First-principles data

Q: What does r2SCAN+rVV10 give for CsPa2Cl8 [#2]?
A: The nearest-neighbour bond length d(Pa–Cl) is 2.61 Å and the nearest-neighbour bond length d(Cs–Cl) is 3.46 Å.

Task: estimate the r²SCAN result for Li4RhCuSn2 [#115].
Answer: nearest-neighbour bond length d(Li–Sn) 2.69 Å, nearest-neighbour bond length d(Rh–Sn) 2.69 Å, nearest-neighbour bond length d(Li–Cu) 2.70 Å and shortest Li–Li distance 2.70 Å

Q: What does r2SCAN+rVV10 give for spinel CaY2S4?
A: The nearest-neighbour bond length d(Ca–S) is 2.69 Å and the nearest-neighbour bond length d(Y–S) is 2.74 Å.

Task: estimate the r2SCAN+rVV10 result for RbTl2TmCl6 [R-3].
Answer: nearest-neighbour bond length d(Tm–Cl) 2.59 Å, nearest-neighbour bond length d(Rb–Cl) 3.18 Å and nearest-neighbour bond length d(Tl–Cl) 3.21 Å

Q: What does r²SCAN give for Y6CuAl5 [Cmmm]?
A: The nearest-neighbour bond length d(Y–Cu) is 3.05 Å and the nearest-neighbour bond length d(Y–Al) is 3.08 Å.

Task: estimate the r2SCAN+U result for Cs3PuNb2O8 [#164].
Answer: nearest-neighbour bond length d(Nb–O) 1.79 Å, nearest-neighbour bond length d(Pu–O) 2.37 Å and nearest-neighbour bond length d(Cs–O) 2.84 Å

Task: estimate the r2SCAN+rVV10 result for Tl2CdSnCl6 [R-3].
Answer: nearest-neighbour bond length d(Cd–Cl) 2.61 Å, nearest-neighbour bond length d(Sn–Cl) 2.79 Å and nearest-neighbour bond length d(Tl–Cl) 3.18 Å

Q: What does r²SCAN give for La2IrSn2 [C2/m]?
A: The nearest-neighbour bond length d(Ir–Sn) is 2.70 Å and the nearest-neighbour bond length d(La–Ir) is 2.99 Å.